Calculated properties

optB88-vdW//rev-vdW-DF2 run on *Mo(PF3)6 → *Mo(PF3)5 + *PF3 on Mo(110) (PF3 precoverage 1.7 nm⁻²), simulation cell of 1.75 nm² in the surface plane (remark: the same calculation in rev-vdW-DF2 missed its lab check on clean surfaces' barriers; a lower path, on which other bonds change too, may exist; only an estimate, as no saddle converged) finished: barrier height from the adsorbed reactant to the transition state = 1.25 eV, ETS relative to the gas-phase reactant = 0.32 eV
r²SCAN run on a-In–Ga–Zn–O with cation ratio In:Ga:Zn = 1:1:2, O atom (bonded to 2 In and 1 Ga; 3.40 Å from the defect) at an O vacancy holding two H (charge 0; as two H on metals; the missing O was bonded to 1 Ga and 2 Zn; nearest metals Ga at 1.9 Å, Zn at 1.9 Å, Zn at 2.1 Å, Zn at 3.1 Å and Ga at 3.3 Å) (remark: not checked against measurements; a learned potential made the glass; with the core hole its sign may differ) finished: initial-state contribution to the O 1s binding energy shift from the average over O atoms in the defect-free film = -0.09 eV, O 1s binding energy shift in the initial-state approximation, relative to the same atom without the defect = 0.02 eV
HSE06 on r²SCAN geometries run on amorphous Ga-Zn-O with Ga:Zn = 1:5, Zn atom (bonded to 4 O; 2.12 Å from the defect) at an O vacancy (charge +2; the missing O was bonded to 4 Zn; nearest metals Zn at 2.1 Å, Zn at 2.4 Å, Zn at 2.5 Å, Zn at 2.5 Å and Zn at 3.0 Å) (remark: such values missed their lab check; a learned potential made the glass) finished: ⁶⁷Zn quadrupolar coupling constant C_Q = -21.6 MHz
r²SCAN+rVV10 run on initially bare Rh(100), after adsorbing 3.5 H per nm², 1.15 nm² cell (remark: its electronic state is in doubt) finished: average Bader charge, before surface modification, on surface Rh atoms that receive 2 added H = -0.04 e, average Bader charge on surface Rh atoms with 2 added H, after surface modification = 0.08 e, ⟨d(Rh–Rh)⟩ of the intact back bonds before modification for surface Rh bonded to 2 of the added H atoms = 2.650 Å, average backbond length to Rh after the modification for surface Rh bound to 2 of the added H (intact backbonds only) = 2.672 Å
r²SCAN+rVV10 run on clean Si(001)-2×1, reaction GeH3C4H9(g) → GeH2C4H9* + H* (dissociative adsorption) at neighbouring atoms of two dimers in one row (bare Si and bare Si), 2.36 nm² cell (remark: not checked against measurements) finished: initial-state adsorption energy ΔE_ads (negative if energetically favourable) = -0.84 eV
HSE06-D3(BJ)//r²SCAN+rVV10 run on fluorine-terminated m-ZrO2(-111) with a F surface density of 18.0 nm⁻², ligand transfer F* + SiHCl(CH3)2 → H* + SiFCl(CH3)2, which hands H to a top Zr atom (originally bonded to 5 F and 3 O), lateral cell area of 1.33 nm² (remark: not checked against measurements; the starting site has a lower form; the surface is metastable, as it has a lower form) finished: initial-state adsorption energy E_ads (negative values indicate binding) = -0.76 eV, ΔE_rxn (separated reactants → adsorbed products, before desorption) = 0.00 eV, energy of the separated products relative to the separated reactants, in the most stable surface configuration found = 0.26 eV
G0W0 from r²SCAN + r²SCAN+rVV10 relaxation energies run on stibnite (S3Sb2), Ge substitutional on Sb, Wyckoff position 4c, coordinated by 5 S at an average distance of 2.70 Å (remark: not converged with the cell's size; not checked against measurements) finished: transition level (+/-) above Ev = 0.71 eV
r²SCAN+rVV10 run on vitreous In2O3, reaction In-O + NH3 → In-NH2 + H-O of one molecule with one In-O bond, reaction at one typical 2.16 Å bond, where the attacked In has 6 O ligands and the departing O binds 4 In at 100°, 110° and 127° to that bond (remark: a learned potential made the glass; other bonds change too) finished: zero-point correction ΔE_ZPE for the intact molecule adjacent to the bond before reaction (vs. isolated molecule and pristine glass) = 0.17 eV, change in zero-point energy from the isolated gas molecule and empty glass to the transition state = 0.02 eV, ZPE(products) − ZPE(free reactant molecule) − ZPE(empty glass) = 0.14 eV
GGA-PBEsol run on single F adatom on uncoated MgO(100) (remark: the same calculation in r2SCAN+rVV10 missed its lab check on barriers) finished: lowest hopping diffusion barrier = 0.018 eV
r²SCAN molecular dynamics run on adsorbate-free monoclinic HfO2(-111), one impact of a neutral 25 eV Ar atom, incident 30° off normal, on a line 0.55 Å from Hf 1.2 Å below the top and 1.68 Å from O 0.6 Å below the top, slab at 0 K, at peak force on the projectile (remark: one trajectory, not a mean) finished: force felt by the impacting particle = 66.1 eV/Å, distance between the projectile and the nearest Hf atom = 1.60 Å, projectile depth d below the host's uppermost atom (d < 0 above it) = -0.24 Å, instantaneous projectile kinetic energy = 3.42 eV
LDA run on a bilayer of BiTeCl (Te-Bi-Cl from the bottom) in AbC AcB stacking, sites lettered from the bottom, anions in capitals (remark: not checked against measurements) finished: VBM energy with the top-side vacuum level set to zero = -6.908 eV, E_CBM w.r.t. the vacuum above the top surface = -5.892 eV
r²SCAN run on a-In–Ga–Zn–O with cation ratio In:Ga:Zn = 10:1:1, In atom (bonded to 6 O; 3.75 Å from the defect) at an O vacancy holding one H (charge +1; as H on metal; the missing O was bonded to 2 Ga and 1 Zn; nearest metals Ga at 1.8 Å, Zn at 1.9 Å, Ga at 2.8 Å, Ga at 3.2 Å and In at 3.5 Å) (remark: not checked against measurements; a learned potential made the glass; without the cell's charged background, about 0.2 eV higher per unit of positive charge; with the core hole its sign may differ) finished: initial-state contribution to the In 1s binding energy shift from the average over In atoms in the defect-free film = -0.82 eV, In 1s binding energy shift in the initial-state approximation, relative to the same atom without the defect = 0.05 eV
RPBE run on grain-boundary diffusion of Ga along the (11-21)[1-100] symmetric tilt boundary of hcp Ru (remark: the same calculation in r2SCAN missed its lab check) finished: energy of Ga in the substitutional position above its ground-state configuration there = 0.00 eV, ΔE(Ga_Ru–V_Ru) vs. the lowest-energy Ga configuration there = 1.60 eV
r²SCAN run on amorphous In-Ga-Zn oxide (In:Ga:Zn = 2:1:2), Ga atom (neighbours O at 1.79, 1.82, 1.84 and 1.90 Å; nearest metal In at 2.83 Å; 2.52 Å from the defect) at an O vacancy (charge +2; the missing O was bonded to 2 In, 1 Ga and 1 Zn; nearest metals Zn at 2.0 Å, Ga at 2.5 Å, In at 2.6 Å, In at 2.7 Å and Ga at 2.8 Å) (remark: not checked against measurements; a learned potential made the glass; without the cell's charged background, about 0.2 eV higher per unit of positive charge; with the core hole its sign may differ) finished: initial-state contribution to the Ga 1s binding energy shift from the average over Ga atoms in the defect-free film = 0.21 eV, Ga 1s binding energy shift in the initial-state approximation, relative to the same atom without the defect = 0.50 eV
TASK on r²SCAN geometries run on c-Ge (Fd-3m) containing 1.4×10²¹ Be atoms per cm³ on lattice sites (3.12 at.%), neutral dopants in a periodic supercell, undoped r2SCAN lattice parameters, without SOC, CBM taken at L (remark: the same calculation in HSE06 missed its lab check) finished: Moss–Burstein shift from rigid-band doping of the pure host to the same hole concentration = 1.384 eV, optical mass m_opt of the pristine host in the rigid-band approximation (RBA) at equivalent hole doping = 0.341 m0, unscreened plasma energy of the undoped host in the rigid-band approximation at the same hole concentration = 3.32 eV
HSE run on tetragonal SrTiO3 [I4/mcm], Ir on Ti's site, charge 0, spin 1/2, about C1 symmetry, nucleus: Ir with 6 O at 1.95 to 2.01 Å, part of the defect and with the most spin (remark: some of the distortion may be the host's own) finished: net spin within the atom's Voronoi cell = 0.646 electrons, local s-channel spin population (PAW-sphere projection) = 0.037 electrons, Np↑ − Np↓ in the atom's PAW sphere = 0.004 electrons, integrated d spin density inside the atomic PAW sphere = 0.654 electrons
HSE run on an O vacancy with added 2 H near the interface of SiO2 on Si(001) (model 2), 0.8 Å into the Si from interface 1 (remark: one site in one model) finished: spin-only total magnetic moment of the supercell, charge state -1 = 1 μB, largest Hirshfeld-projected spin on any one atom, an Si atom, charge state -1 = 0.41 μB
r²SCAN+rVV10 on rescaled r²SCAN geometries run on NTi2 [P4_2/mnm, no. 136], V_Ti–I complex, 8 Ti and 2 N around the I atom, N of the host moved out of lattice position (remark: not checked against measurements; the lowest interstitial has a host atom off its site, which may take a high barrier to reach; in the undisturbed crystal it would dissolve less, bind to vacancies more strongly and perhaps move faster; the small cell strains the interstitial, raising its energy) finished: ZPE-uncorrected E_bind(I_i–vacancy) with attraction taken as positive = 5.54 eV, I–vacancy binding energy (relative to interstitial I, positive for attraction, with r2SCAN ZPE correction) = 5.55 eV
RPBE on r²SCAN+rVV10 geometries run on short-circuited Pt(001)/KNbO3(001)/Pt(001) capacitor with a tetragonal P4mm film, abrupt interfaces, fcc Pt strained to match a single-domain film of 16 cation planes, NbO2-terminated below and KO-terminated above, Pup state formed spontaneously from P_down (remark: not checked against measurements; a band edge is near the Fermi level in r2SCAN+rVV10, so carriers may spill into the film) finished: out-of-plane electric field in the film (negative when opposite to the polarization) = 0.1 MV/cm
r²SCAN run on interstitial H near the interface of Si2N2O on Si(001), 0.4 Å into the amorphous Si2N2O from interface 2, bonded to 1 N at charge +1, bonded to 1 N at charge -1 (remark: one site in one model; a metastable level in HSE06; the H stays a proton, with its electrons on the stack's own atoms; the same calculation in HSE06 missed its lab check) finished: E(0/-1) − EV, with EV of Si = 0.67 eV
rev-vdW-DF2 run on loss of one H atom from adsorbed C2H4 to the Hf/N-terminated HfN(100) surface, leaving CH2CH* and H* (remark: not checked against measurements) finished: ΔEr (each adsorbed species calculated separately) = 0.26 eV
LDA run on wurtzite Al0.75Sc0.25N with Ti on 8.33% of the cation sites and C on 8.33% of the anion sites, stress-free, one quasi-random Al32Sc12Ti4C4N44 cell, uniform polarization reversal through the layered hexagonal structure (remark: not checked against measurements) finished: transition-state energy for polarization switching, relative to the initial polar state = 55.1 meV per formula unit, end-point energy difference of the switching path (final minus initial) at fixed dopant arrangement = 26.2 meV per formula unit, ½ΔP on switching, c-axis component = 105.9 μC/cm²
ωB97M-V//ωB97X-D3(BJ) run on gas-phase dissociation SbH2(NEt2)⁺ → SbH2 + NEt2⁺ (rearranged) (remark: not checked against measurements; the ion is at best metastable) finished: energy of dissociation at 0 K = -0.33 eV
HSE06 on r²SCAN geometries run on amorphous In-Zn-O with In:Zn = 1:2, Zn atom (bonded to 4 O; 2.89 Å from the defect) at interstitial H (charge -1; as a hydroxyl; nearest metals Zn at 2.5 Å, Zn at 2.6 Å, Zn at 2.7 Å, Zn at 2.8 Å and Zn at 2.9 Å) (remark: such values missed their lab check; a learned potential made the glass; it may ionize in a larger cell; metals trap two of the electrons, and in HSE06 such forms are almost never as stable as charge +1; includes a lasting rearrangement of the glass) finished: ⁶⁷Zn quadrupolar coupling constant C_Q = 23.2 MHz
rev-vdW-DF2 run on clean Ni(111), ordered monolayer of the phosphonic acid C18H39O3P (R-PO(OH)2 → RPO3H* + ½ H2, R = octadecyl), 3.85 molecules/nm², 1 per cell (remark: this kind of calculation missed its lab check) finished: SAM thickness (uncoated surface's top atom to molecules' top atom, H atoms excluded) = 18.6 Å
r²SCAN+rVV10 with HSE06 band edges run on ordered GeSe0.75S0.25 [P-1, no. 2], interstitial Mn, atomically ordered alloy, each species in equilibrium with its pure elemental phase (remark: a lower state may be missing; not checked against measurements) finished: formation energy with the Fermi level at midgap = 0.64 eV, thermodynamically stable charge state at EF = E_VBM + Eg/2 = 1 e
PBEsol ΔSCF on r²SCAN+rVV10 geometries run on bare, unpassivated (101) surface of the anatase polymorph of TiO2, F atom (bonded to Xe) of intact adsorbed XeF2, 0.86 nm⁻² coverage (remark: not checked against measurements; at best metastable, as a reacted form is lower; less sure, as electrons probably drifted into a level that the hole pulls down) finished: F 1s binding energy shift relative to F bonded to Xe in gas-phase XeF2 = -0.61 eV
rev-vdW-DF2//r²SCAN+rVV10 run on HfF4(100) with an extra HfF4 formula unit, reaction Hf(CO)* + 4 F* → HfF4(CO)(g) at the added Hf atom (originally bonded to 6 F), lateral cell area of 1.52 nm² (remark: not checked against measurements) finished: energy to desorb the etch product = 1.56 eV
r²SCAN run on a-In–Ga–Zn–O with cation ratio In:Ga:Zn = 2:3:1, O atom (bonded to 1 In and 2 Ga at 1.82 to 2.22 Å), pristine, quenched model 3 (remark: such values missed their lab check; a learned potential made the glass) finished: electric quadrupole coupling constant C_Q of the O-17 nucleus = 5.08 MHz, electric-field-gradient (EFG) asymmetry η = 0.47
r²SCAN+rVV10 run on Si28B24N54C8H10 model of amorphous SiBCN with 8 at.% hydrogen, reaction B-N + HBr → B-Br + H-N of one molecule with one B-N bond, at one 1.45 Å bond picked for a low transition state, with the attacked B bonded to 3 N, and the leaving N to 1 H and 2 B at angles of 104° and 118° to the bond, before the molecule comes (remark: the glass is a bond-switching model) finished: Bader atomic charge Q of the attacked boron centre = 2.28 e, QTAIM charge of the leaving N atom = -2.00 e
r²SCAN+rVV10 run on polar orthorhombic (Pca21) HfO2 with In on 6.25% of the cation sites and compensating vacancies on 1.56% of the O sites, (111) film at +2% biaxial strain, one quasi-random Hf30In2O63 cell, uniform polarization reversal through the tetragonal structure (remark: the tetragonal structure is distorted) finished: average displacement of the anions with respect to the cations = 0.507 Å, anion effective charge Z_eff averaged over its displacement = -1.94 e
ωB97X-D3(BJ) run on transition state of the gas-phase oxidative addition TaHCp2 + N2H4 → TaH(NH2)2Cp2, 2-step triplet route, step 2 finished: magnitude of the imaginary wavenumber = 2335 1/cm, net charge of the first reactant fragment from Hirshfeld population analysis = -0.20 e, net spin population on the first reactant fragment = 1.52